monoclinic YCBr in #12; r2SCAN+rVV10, for the best-conducting or the mean polarisation; lowest plasmon energy (best-conducting or mean polarization) 2.44 eV